Hf2CoIn (P4/mmm, no. 123) / PET-OMat-S (machine-learned potential) / minimum optical phonon frequency ω_min at the Γ point (imaginary modes negative) 60.08 cm-1
SrPb2Te3 (P-3m1) / DFT-LDA / minimum optical phonon frequency ω_min at the Γ point (imaginary modes negative) 50.53 cm-1
rutile MgF2 (P42/mnm), +2% biaxial strain in the (110) plane / DFT (PBEsol) / minimum optical phonon frequency ω_min at the Γ point (imaginary modes negative) 95.46 cm-1 / mean electronic dielectric constant ε_∞ 2.036 / directionally averaged long-wavelength refractive index 1.427 [experimental value: unstrained MgF2 (P42/mnm): refractive index 1.38 (approximate); unstrained MgF2 (rutile, P42/mnm): electronic permittivity 1.9]
ordered Zn0.5Hg0.5S0.5Se0.5 (P3m1, no. 156), on the lattice of CdHgSSe / DFT (PBEsol) / minimum optical phonon frequency ω_min at the Γ point (imaginary modes negative) 39.95 cm-1
LaAu4Cd3 (P4/mmm, no. 123) / DFT (PBEsol) / minimum optical phonon frequency ω_min at the Γ point (imaginary modes negative) -38.67 cm-1
ZrV2C2 (R-3m, no. 166) / PET-OMAD-S (machine-learned potential) / minimum optical phonon frequency ω_min at the Γ point (imaginary modes negative) 186.7 cm-1
Pd4In2SnSb (Pm, no. 6) / MACE-MPA-0 (machine-learned potential) (remark: doubtful: it relaxed to a cell whose proportions differ from the given one's by over 8%) / minimum optical phonon frequency ω_min at the Γ point (imaginary modes negative) 60.65 cm-1
Y3Co2Zn (P4/mmm, no. 123) / PET-OMat-S (machine-learned potential) / minimum optical phonon frequency ω_min at the Γ point (imaginary modes negative) 57.91 cm-1
Ga4AlBP6 (P3m1, no. 156) / PET-OMat-S (machine-learned potential) / minimum optical phonon frequency ω_min at the Γ point (imaginary modes negative) 52.08 cm-1
Sc3VN4 (P2/c, no. 13) / MACE-MPA-0 (machine-learned potential) / minimum optical phonon frequency ω_min at the Γ point (imaginary modes negative) 101.1 cm-1
C22H14N2 (P21/c, no. 14), at 4.5 GPa / HSE06+D3(BJ) / minimum optical phonon frequency ω_min at the Γ point (imaginary modes negative) 58.99 cm-1
ScPt6Bi (P4/mmm) / SevenNet-l3i5 (machine-learned potential) / minimum optical phonon frequency ω_min at the Γ point (imaginary modes negative) 55.58 cm-1
W2Ir3Co3 (Pm, no. 6) / PET-OMat-S (machine-learned potential) / minimum optical phonon frequency ω_min at the Γ point (imaginary modes negative) 87.83 cm-1
Ga2As2Se3Te3 (P2/m) / rVV10 / minimum optical phonon frequency ω_min at the Γ point (imaginary modes negative) -76.52 cm-1
MnNi2 (Cm, no. 8) / SevenNet-0 (machine-learned potential) / minimum optical phonon frequency ω_min at the Γ point (imaginary modes negative) 114.9 cm-1
CaHfN2 (Pmmn, no. 59) / BLYP / minimum optical phonon frequency ω_min at the Γ point (imaginary modes negative) -36.93 cm-1
HfV3In2C2 (P3m1) / PET-OMAD-S (machine-learned potential) / minimum optical phonon frequency ω_min at the Γ point (imaginary modes negative) 65.81 cm-1
AgCuHgHfS4 (I-4) / PET-OMAD-S (machine-learned potential) / minimum optical phonon frequency ω_min at the Γ point (imaginary modes negative) 36.87 cm-1
CaLaRu4Ge4 (P4/mmm, no. 123) / DFT (PBEsol) / minimum optical phonon frequency ω_min at the Γ point (imaginary modes negative) 69.23 cm-1
Sr6Ga2O (Fm-3m, no. 225) / DFT (PBEsol) / minimum optical phonon frequency ω_min at the Γ point (imaginary modes negative) -56.39 cm-1
SrPt2PbGe (P4/nmm, no. 129) / DFT (PBEsol) / minimum optical phonon frequency ω_min at the Γ point (imaginary modes negative) -44.13 cm-1
CH2ClI (Pna21, no. 33), at 4 GPa / PET-MAD-S 1.6+D3(BJ) (machine-learned potential) / minimum optical phonon frequency ω_min at the Γ point (imaginary modes negative) 15.22 cm-1
PbGe4S3Te2 (I4mm, no. 107) / SevenNet-0 (machine-learned potential) / minimum optical phonon frequency ω_min at the Γ point (imaginary modes negative) -149.8 cm-1
V2RhPd (P4/mmm, no. 123) / HISS / minimum optical phonon frequency ω_min at the Γ point (imaginary modes negative) 90.12 cm-1